Computed values

crystal  space group  functional  result
ScPd2Cu3  C2/c  r2SCAN meta-GGA  unscreened plasma energy of free electrons 4.19 eV; least unscreened plasma energy over polarisations 3.49 eV; lowest plasmon 9.36 eV; plasmonic quality −ε1/ε2 at 633 nm 0.01; sunlight absorbed by an opaque piece 40 %; daylight through a 10 nm film 26 %
HfAu intermetallic  P4/nmm  r2SCAN meta-GGA  unscreened plasma energy of free electrons 4.49 eV; least unscreened plasma energy over polarisations 3.72 eV; lowest plasmon 13.25 eV; sunlight absorbed by an opaque piece 49 %; daylight through a 10 nm film 22 %; width of hyperbolic range 0.00 eV
Nb4Cr3Ru intermetallic  Pmmm  r2SCAN meta-GGA  unscreened plasma energy of free electrons 5.52 eV; least unscreened plasma energy over polarisations 5.01 eV; lowest plasmon 11.01 eV; sunlight absorbed by an opaque piece 38 %; daylight through a 10 nm film 12 %; width of hyperbolic range 0.00 eV
La3Pd2Sn4  C2/m  r2SCAN meta-GGA  unscreened plasma energy of free electrons 2.47 eV; least unscreened plasma energy over polarisations 2.16 eV; lowest plasmon 12.21 eV; sunlight absorbed by an opaque piece 51 %; daylight through a 10 nm film 32 %; width of hyperbolic range 0.00 eV
ordered Hf2.5Ti0.5In  I4/mmm  r2SCAN meta-GGA  unscreened plasma energy of free electrons 4.00 eV; least unscreened plasma energy over polarisations 3.42 eV; lowest plasmon 14.92 eV; sunlight absorbed by an opaque piece 44 %; daylight through a 10 nm film 21 %; width of hyperbolic range 0.00 eV
Y2PtAl8 intermetallic  P4/mmm  r2SCAN meta-GGA  unscreened plasma energy of free electrons 4.92 eV; least unscreened plasma energy over polarisations 2.96 eV; lowest plasmon 15.44 eV; sunlight absorbed by an opaque piece 41 %; daylight through a 10 nm film 18 %; width of hyperbolic range 0.00 eV
La2NiGa6 intermetallic  Fm-3m  r2SCAN meta-GGA  unscreened plasma energy of free electrons 3.97 eV; lowest plasmon 13.77 eV; sunlight absorbed by an opaque piece 39 %; daylight through a 10 nm film 16 %; mean interband ε2 from 800 to 2500 nm 38
Nb4ZnInC2  P-6m2  r2SCAN meta-GGA  unscreened plasma energy of free electrons 3.35 eV; least unscreened plasma energy over polarisations 2.85 eV; lowest plasmon 17.70 eV; sunlight absorbed by an opaque piece 46 %; daylight through a 10 nm film 26 %; width of hyperbolic range 0.00 eV